Computed values

crystal & space group & case & theory & remark & result \\
\hline
Se$_{4}$Zr$_{3}$ & C2/m, No. 12 & - & PET-MAD-S 1.6 (machine-learned potential) & - & volume per atom 23.0 Å^3/atom \\
La2FeIn8 & P4/mmm & Y substituting for La, 1 in 8 & r2SCAN meta-GGA & not the ground state & density of states N(E) averaged over approximately E$_{F}$ ± 0.4 eV 0.487 states/eV per atom; degree of spin polarisation around E$_{F}$ -12.81 %; net spin magnetization integrated over the cell 9.71 μB; max. atomic spin moment m$_{s}$ 2.629 μB \\
Ag$_{5}$In & R32, No. 155 & cadmium dopant on an indium site, 1/4 substitution & DFT-LDA & - & density of states N(E) averaged over approximately E$_{F}$ ± 0.4 eV 0.261 states/eV per atom \\
rock-salt CrN & Fm-3m & Pt substituting for Cr, 1 in 16 & DFT-LDA & not the ground state & density of states N(E) averaged over approximately E$_{F}$ ± 0.4 eV 1.069 states/eV per atom; degree of spin polarisation around E$_{F}$ 47.59 %; net spin magnetization integrated over the cell 33.06 μB; max. atomic spin moment m$_{s}$ 2.190 μB \\
GaIn$_{2}$N$_{4}$Sc & Cm, No. 8 & cadmium dopant on a scandium site, 1/4 substitution & r2SCAN meta-GGA & - & cell length a 10.62 Å; unit cell dimension b 3.209 Å; unit-cell edge length c 5.557 Å; average of the 6 shortest interatomic distances from the doping site 2.379 Å; relative change in volume per atom 0.982 % \\
Hf$_{2}$Pt$_{9}$Ta & P4/mmm, No. 123 & neutral missing hafnium atom, supercell size: 24 atoms & HSE06 hybrid DFT & - & density of states N(E) averaged over approximately E$_{F}$ ± 0.4 eV 0.307 states/eV per atom \\
AlGaSb$_{2}$ & I$\bar{4}$2d, No. 122 & - & HSE06 hybrid DFT & - & cell length a 6.155 Å; unit-cell edge length c 12.31 Å; density 4.845 g/cm^3; mean nearest-neighbour distance 2.663 Å; shortest interatomic distance 2.660 Å \\
TaV$_{2}$ Laves phase & Fd$\bar{3}$m, No. 227 & scandium dopant on a tantalum site, 12.5% Sc substitution & r2SCAN meta-GGA & - & density of states N(E) averaged over approximately E$_{F}$ ± 0.4 eV 1.494 states/eV per atom \\